DFT results

Task: estimate the r2SCAN result for CoSi2 in Fm-3m (fluorite-type structure, in tension along [111], other stresses relaxed) (remark: not checked against measurements; approximate; only a few wavevectors were tested).
Answer: σ_true at first loss of stability (by phonon softening) 33.3 GPa and critical engineering tensile strain εc for the first lattice instability 23.5 %